First-principles data

ordered Mg0.125Zn0.875Se (F-43m), P(i) defect, an ordered alloy by HSE06 => r_min(P–Zn), charge state q = +1 2.25 Å, r_min(P–Se), charge state q = 0 2.19 Å, r_min(P–Se), charge state q = -1 2.24 Å